First-principles data

Hf2ZrVTiN5 (No. 44); DFT-PBE (remark: doubtful: it includes the strain energy of another functional's geometry); energy of mixing from Hf2Zr2TiN5 and Hf2V2TiN5 in the Immm structure 2.964 meV/atom